First-principles data

otherwise H-covered Si(001)-2×1 with rebonded SB steps, reaction B2H6(g) → BH3* + BH3(g) (dissociative adsorption) at two neighbouring rebonded atoms at a step's foot (bare Si and bare Si), 4.73 nm² cell | r2SCAN+rVV10 (remark: not checked against measurements) | adsorption energy before reaction (negative if bound) -0.22 eV
β-Si3N4(0001) with respective NH2 and NH surface densities of 6.0 and 6.0 nm⁻², reaction N-H* + Si3H8 → N-SiH2(SiH3)* + SiH4 (first ligand exchange), lateral cell size 1.50 nm² | HSE06-D3(BJ)//r2SCAN+rVV10 with a ωB97M-V cluster correction (remark: not checked against measurements) | reactant adsorption energy (negative if bound) -0.58 eV | reaction energy after byproduct desorption, relative to the separated reactants -0.85 eV | energy of reaction with all products still adsorbed, relative to the isolated reactants -1.12 eV | desorption energy of the gas-phase product 0.28 eV
amorphous SiO2 surface with 1.4 free OH/nm², etch step (*O)3Si(OH) + H2O(g) → (*O)2Si(OH)2 + *OH (H2O breaking the Si-O back bond, with a neighbouring group of the surface as the proton's relay), initial d(Si-O) = 1.62, 1.64, 1.64, 1.66 Å at the reacting Si, 1.64 Å bond broken, cell area 1.45 nm² | r2SCAN+rVV10 (remark: not checked against measurements; one patch of a glass that a learned potential made; one site of one small amorphous model; the surface is metastable, as it has a lower form) | reactant adsorption energy (negative if bound) -1.10 eV | reaction energy E_rxn of product formation at the best site located, referenced to infinitely separated reactants -2.00 eV
Ge(111), with one H on each top Ge atom, etch step Br2(g) → Br (on a further Ge) + Br (on the site's own Ge), with the surface's Ge-Ge and Ge-Ge (the named bond) parted (the first reaction of Br2 near the Ge-Ge back bond of (*Ge)2GeBr2; once the site has reacted with 1 HBr), 1.25 nm² cell | RPBE//r2SCAN+rVV10 (remark: not checked against measurements) | adsorption energy before reaction (negative if bound) 0.01 eV | reaction energy referenced to the separated reactants 0.21 eV
clean GaAs(110) surface, etch step *Ga + *AsH2 + HF(g) → *Ga-F + AsH3(g) (HF turning AsH2 into AsH3; once the site has reacted with 2 HF), 1.35 nm² slab model | r2SCAN+rVV10 (remark: not checked against measurements) | reactant adsorption energy (negative if bound) -0.50 eV | reaction energy ΔEr (free reactants → free products) 0.27 eV | ΔE_rxn (separated reactants → separated products, best site found) -0.13 eV | reaction energy ΔEr (free reactants to adsorbed products, desorption excluded) -0.84 eV
4H-SiC(0001) with bilayer-height steps and H termination away from the reaction site, reaction Al(CH3)3(g) → Al(CH3)2* + CH3* (dissociative adsorption; Al(CH3)2 goes to the C atom and CH3 to the Si atom) at an atom of a step's edge and a top atom bonded to it (bare C and bare Si), lateral cell area of 2.62 nm² | r2SCAN+rVV10 (remark: not checked against measurements) | adsorption energy before reaction (negative if bound) -0.45 eV
hydroxylated monoclinic HfO2 (-111) with terminal and bridging OH densities of 2.3 and 2.3 nm⁻² respectively, reaction O-H* + SiH4 → O-SiH3* + H2 (first ligand exchange), lateral cell size 1.31 nm² | HSE06-D3(BJ)//r2SCAN+rVV10 (remark: not checked against measurements) | reactant adsorption energy (negative if bound) -0.66 eV | reaction energy after byproduct desorption, relative to the separated reactants -1.09 eV | overall reaction energy at the most favourable site found (isolated reactants → isolated products) -1.30 eV | energy of reaction with all products still adsorbed, relative to the isolated reactants -1.18 eV | desorption energy of the gas-phase product 0.09 eV
hydroxylated α-Al2O3(0001) surface bearing 15.3 bridging OH per nm², reaction O-Al(NMe2)2* + H2O → O-Al(NMe2)(OH)* + HNMe2 (co-reactant's ligand exchange; following O-H* + Al(NMe2)3 → O-Al(NMe2)2* + HNMe2; the grafted Al is bonded to one O and one OH of the surface), lateral cell size 1.37 nm² | RPBE//r2SCAN+rVV10 (remark: not checked against measurements) | reactant adsorption energy (negative if bound) -0.25 eV | reaction energy after byproduct desorption, relative to the separated reactants -0.90 eV | overall reaction energy at the most favourable site found (isolated reactants → isolated products) -0.81 eV | energy of reaction with all products still adsorbed, relative to the isolated reactants -0.56 eV | desorption energy of the gas-phase product -0.34 eV
bare ZrN(100), etch step *Zr + *NH2 + HF(g) → *Zr-F + NH3(g) (HF turning NH2 into NH3; once the site has reacted with 2 HF), 1.36 nm² cell | RPBE//r2SCAN+rVV10 (remark: not checked against measurements) | adsorption energy before reaction (negative if bound) -0.37 eV | reaction energy ΔE = E(separated products) − E(separated reactants) -0.78 eV
unpassivated hexagonal La2O3(0001), etch step SF4(g) → F (on 3 La) + SF3 (on 2 La and 1 O), with the surface's La-O formed (SF4 breaking its S-F bond), 1.20 nm² slab model | HSE06-D3(BJ)//r2SCAN+rVV10 (remark: not checked against measurements; the adsorbed state is a chemically bound adduct; the path starts from an adduct) | reactant adsorption energy (negative if bound) -1.44 eV
(101) facet of anatase TiO2, fluorinated with 10.3 F per nm², ligand transfer F* + AlCl(CH3)2 → CH3* + AlFCl(CH3), which hands CH3 to a top Ti atom (originally bonded to 4 O and 2 F), A = 1.16 nm² per surface cell | r2SCAN+rVV10 (remark: not checked against measurements; its electronic state is in doubt; the path was followed in a higher electronic state) | adsorption energy before reaction (negative if bound) -0.81 eV